DFT results

Compound & Space group & Method & Elastic constant C44 [GPa] & Poisson's ratio (Hill average) & Longitudinal speed of sound in a polycrystal [km/s] & Transverse speed of sound in a polycrystal [km/s] & Elastic Debye temperature [K] \\
\hline
AlTa₅W₄ & P4/mmm & SevenNet-l3i5 (machine-learned potential) & 79.25 & 0.388 & 4.450 & 1.901 & 249.1 \\
Cu₃PS₄ & I-42m & PET-OMat-S (machine-learned potential) & 53.91 & 0.307 & 5.609 & 2.962 & 379.9 \\
Ba₄Hf₃O₁₀ & I4/mmm & MACE-MPA-0 (machine-learned potential) & 62.70 & 0.266 & 5.527 & 3.122 & 411.9 \\
AlTaW₆ & R-3m & EAM (force field) & 104.4 & 0.304 & 4.880 & 2.591 & 338.8 \\